Q: What does HSEsol give for Ag$_{8}$In$_{8}$AsTe$_{7}$S$_{7}$At (space group P1, no. 1)?
A: The theoretical energy gap is 1.0 eV.

Q: What does DFT (r2SCAN) give for RbHf$_{2}$S$_{4}$ (space group P2$_{1}$/m, no. 11)?
A: The theoretical energy gap is 0.0 eV.

Task: estimate the DFT (r2SCAN) result for Mg$_{3}$Ni$_{3}$Al$_{2}$ (space group P4/mmm, no. 123).
Answer: modulus of elasticity in shear 49 GPa and Young modulus 123 GPa

Task: estimate the hybrid DFT (HSE06) result for 2H-WSe$_{2}$.
Answer: theoretical minimum direct energy gap 1.94 eV
As measured, it has a smallest direct gap of 1.71 eV (2H, 77 K, A exciton transition energy, exciton binding not added).